Calculated properties

r2SCAN meta-GGA gives IrAs3 (Im-3) a cohesive energy of 4.42 eV per atom.
optB88-vdW gives SrGa2S4 (strontium gallium sulfide) (Fddd, #70) a volume of 24 Å³ per atom.
rVV10 gives CsSbS2 (P2_1/c, #14) a formation energy of -0.8 eV per atom.
r²SCAN+D3 gives 2-manganese tetraphosphide a calculated band gap of 0.7 eV. In experiments on MnP4 (monoclinic 8-layer (8L), C2/c), the band gap is 0.28 eV (single crystal, thermal gap, twice the resistivity activation energy, resistivity vs temperature).